First-principles data

Ti3Ir2RhIn3 (space group P-62m) by r2SCAN → volume 16.9 Å³ per atom